Calculated properties

a Si vacancy with added 3 H near the interface of pseudomorphic Si0.75Ge0.25 on Si(001) (distance from interface 1 into the Si: 3.4 Å) was studied in HISS (remark: one site in one model; the same calculation in HSE06 missed its lab check), where its ε(0/-1) − E_VBM, Si0.75Ge0.25 equals 0.96 eV.